Computed values

## Au2BaS4Sn in I222, orthorhombic, p-type conduction
HSE06 with spin–orbit coupling results
absolute Seebeck coefficient S(T = 300 K) at doping level N = 1e+18 cm⁻³: 433 μV/K
absolute Seebeck coefficient S(T = 300 K) at doping level N = 1e+19 cm⁻³: 238 μV/K
absolute Seebeck coefficient S(T = 300 K) at doping level N = 1e+20 cm⁻³: 79 μV/K

## stannite Cu2GeHgS4
HSE06 with spin–orbit coupling results
Seebeck coefficient S of the undoped material at 600 K: -588 μV/K
Seebeck coefficient S of the undoped material at 900 K: -376 μV/K

## IrSn2 in Fm-3m, cubic
PBEsol with spin–orbit coupling results
energy below which phonons contribute half of the electrical resistivity at 77 K: 11 meV

## ClErS in Pmmn, orthorhombic, T = 300 K
r2SCAN+rVV10 results
median MFP of heat-carrying phonons: 37 nm
median velocity of the phonons responsible for heat conduction: 2.1 km s⁻¹
τ_median of heat-conducting phonons: 17 ps